Calculated properties

Task: estimate the r²SCAN shifted to the HSE06 gap result for CeSc2WO8 (Cmmm).
Answer: refractive index at long wavelengths 2.17, electronic permittivity 4.70, refractive index at 589 nm 2.23, birefringence at long wavelengths 0.200, birefringence at 589 nm 0.227 and Abbe number 24

Task: estimate the HSE result for Ce₂NaRb₃Se₆ (C2/m).
Answer: calculated band gap 2.0 eV

Q: What does r²SCAN give for AlO₆SbSr₂ (Fm3̄m)?
A: The shear modulus is 118 GPa, the Young's modulus is 290 GPa, the Poisson ratio is 0.23, the density is 5.94 g/cm³, the hydrostatic bulk modulus is 177 GPa and the universal anisotropy index is 0.18.

Task: estimate the r²SCAN+U result for BaCoO₅Y₂ (Pnma).
Answer: density 6.06 g/cm³